## amorphous InGaZnO4 with 6.9 OH per nm², band of the O-H stretch of weakly hydrogen-bonded OH bonded to Ga (one mode per cell) at the reacting site before the step O-H* + Si2Cl6 → O-Si(SiCl3)Cl2* + HCl (SiCl3 = trichlorosilyl), 1.2 nm² cell
PBEsol results
remark: one small patch, and a learned potential made the glass
mean length of the stretching bonds: 0.985 Å

## clean Mo(110), band of the C-O stretch of O bonded to C and Mo (one mode per cell) at the reacting site after the step W(CO)6 → W(CO)5* + CO*, 1.1 nm² cell
PBEsol results
remark: the product may have lower forms
mean length of the stretching bonds: 1.297 Å

## hydroxylated α-Al2O3(0001), with 15.3 bridging OH per nm², band of the symmetric Al-O stretch of OH bonded to two Al and Ru (mixed with the Al-O stretch of O bonded to two Al and Ru; one mode per cell) at the reacting site after the step O-H* + RuCp2 → O-Ru(C5H5)* + CpH, 1.4 nm² cell
rev-vdW-DF2 results
remark: the product may have lower forms
mean length of the stretching bonds: 1.864 Å

## amorphous SiO2 surface carrying 4.1 × 10¹⁴ OH/cm², band of the N-C stretch of CH3 bonded to N (mixed with the C-C stretch of CH3 bonded to C; one mode per cell) at the reacting site after the step (O)2Hf(NEtMe)2* + H2O → (O)2Hf(NEtMe)(OH)* + HNEtMe (earlier: Hf(NEtMe)4 binds at O-H and loses NEtMe as HNEtMe, then the grafted group loses NEtMe as HNEtMe to another O-H), 1.5 nm² cell
r2SCAN+rVV10 results
remark: one small patch, and a learned potential made the glass; the product may have lower forms
mean length of the stretching bonds: 1.456 Å
Cartesian force constant between the bond's two atoms (along the bond): 19.5 eV/Å²
share of the named motion in the band: 28 %